When the B₆As (101̄1)/BaHCl (001) interface is calculated with r2SCAN+rVV10, the interface separation energy is 0.70 J/m², the d_min (film–substrate) is 1.90 Å and the potential step due to the interface dipole is 1.60 eV.
We ran r²SCAN on a Zr₂Si/GaN (0001) Schottky contact and found that its areal energy density of the interface is -0.63 J/m².
We ran r2SCAN+rVV10 on the Sr₃SiO₅ (110)/MgPdF₆ (011̄2) interface and found that its interface separation energy is 1.20 J/m², its d_min (film–substrate) is 2.03 Å and its potential step due to the interface dipole is -4.25 eV.
We ran r2SCAN+rVV10 on R-3c AlF3(10-14) on Ia-3 AgSbF6(110) and found that its interface separation energy is 0.67 J/m², its d_min (film–substrate) is 1.90 Å and its potential step due to the interface dipole is 1.32 eV.
When the hexagonal MoS₂ (0001)/tetragonal PbTiO₃ (100) interface is calculated with r2SCAN+rVV10, the interface separation energy is 0.52 J/m², the d_min (film–substrate) is 2.83 Å and the potential step due to the interface dipole is -0.24 eV.
When the Nb₄O₅ (100)/ZrB₂ (0001) interface is calculated with r2SCAN+rVV10, the interface separation energy is 4.44 J/m², the d_min (film–substrate) is 2.13 Å and the Φ(film) − Φ(substrate) is -1.90 eV.
We ran r2SCAN+rVV10 with HSE06 band edges on ZnAs₂ (100) on LiBr (100) and found that its VBO (film relative to the substrate) is 2.48 eV and its CBO (film relative to the substrate) is -2.77 eV.
We ran r2SCAN with HSE06 band edges on a La/BAs (001) Schottky contact (remark: this method failed a lab check: a barrier's change between two contacts on one III–V crystal; this method failed a lab check: a barrier's change between two nitrides or other such compounds on Si or Ge) and found that its electron barrier height is 1.17 eV and its hole barrier height is 0.59 eV.
We ran r2SCAN+rVV10 on the ThTe (100)/TiO₂ (112) (I4₁/amd) interface and found that its d_min (film–substrate) is 2.22 Å and its potential step due to the interface dipole is -1.33 eV.
We ran r2SCAN+rVV10 on the Ti₂AlN (0001)/Ti₃Ge (110) interface and found that its interface separation energy is 4.13 J/m², its d_min (film–substrate) is 2.56 Å and its Φ(film) − Φ(substrate) is 1.15 eV.
We ran r2SCAN with HSE06 band edges on a Pd₅In₃/AlGaN₂ (0001) Schottky contact (remark: this method failed its lab check) and found that its electron barrier height is 1.69 eV and its hole barrier height is 2.49 eV.
When the LaOF (001)/Rh (100) interface is calculated with r2SCAN+rVV10 (remark: this method missed its lab check), the film material's bulk static relative permittivity normal to the interface is 10.7 and the electronic contribution to the film material's bulk dielectric constant along the normal is 3.15.